DFT (r2SCAN) gives Zr2SeS2 (C2/c) an absorption cross section per unit volume of a small sphere in water from 400 to 700 nm of 17 μm²/μm³ and an absorption cross section per unit volume of a small sphere in water from 700 to 1350 nm of 15 μm²/μm³.
DFT (r2SCAN) gives InHf3C (Cmcm) an absorption cross section per unit volume of a small sphere in water from 400 to 700 nm of 15 μm²/μm³ and an absorption cross section per unit volume of a small sphere in water from 700 to 1350 nm of 7.1 μm²/μm³.
DFT (r2SCAN) gives Ga4Au2Mg3 (C2/m) an absorption cross section per unit volume of a small sphere in water from 400 to 700 nm of 11 μm²/μm³ and an absorption cross section per unit volume of a small sphere in water from 700 to 1350 nm of 3.7 μm²/μm³.
DFT (r2SCAN) gives LaSc2Ag (P4/mmm) an absorption cross section per unit volume of a small sphere in water from 400 to 700 nm of 20 μm²/μm³ and an absorption cross section per unit volume of a small sphere in water from 700 to 1350 nm of 5.2 μm²/μm³.
DFT (r2SCAN) gives IrNiCoFe (Pmmm) an absorption cross section per unit volume of a small sphere in water from 400 to 700 nm of 11 μm²/μm³ and an absorption cross section per unit volume of a small sphere in water from 700 to 1350 nm of 4.0 μm²/μm³.
DFT (r2SCAN) predicts that RhLa2Ge (Amm2) has an absorption cross section per unit volume of a small sphere in water from 400 to 700 nm of 16 μm²/μm³ and an absorption cross section per unit volume of a small sphere in water from 700 to 1350 nm of 5.7 μm²/μm³.
DFT (r2SCAN) gives Au8Zn2Al (C2/m) an absorption cross section per unit volume of a small sphere in water from 400 to 700 nm of 21 μm²/μm³ and an absorption cross section per unit volume of a small sphere in water from 700 to 1350 nm of 2.7 μm²/μm³.
DFT (r2SCAN) predicts that Al2IrMn (I4/mmm) has an absorption cross section per unit volume of a small sphere in water from 400 to 700 nm of 15 μm²/μm³ and an absorption cross section per unit volume of a small sphere in water from 700 to 1350 nm of 5.3 μm²/μm³.
DFT (r2SCAN) predicts that Ga5Pd2La4 (P2/m) has an absorption cross section per unit volume of a small sphere in water from 400 to 700 nm of 20 μm²/μm³ and an absorption cross section per unit volume of a small sphere in water from 700 to 1350 nm of 4.9 μm²/μm³.
DFT (r2SCAN) gives CuPd2Ti (Pmmn) an absorption cross section per unit volume of a small sphere in water from 400 to 700 nm of 11 μm²/μm³ and an absorption cross section per unit volume of a small sphere in water from 700 to 1350 nm of 4.1 μm²/μm³.
DFT (r2SCAN) gives Ag2Mg9La (I4_1/amd) an absorption cross section per unit volume of a small sphere in water from 400 to 700 nm of 15 μm²/μm³ and an absorption cross section per unit volume of a small sphere in water from 700 to 1350 nm of 3.1 μm²/μm³.
r²SCAN+rVV10 predicts that Cu7As (Pmmn) has an absorption cross section per unit volume of a small sphere in water from 400 to 700 nm of 24 μm²/μm³ and an absorption cross section per unit volume of a small sphere in water from 700 to 1350 nm of 2.2 μm²/μm³.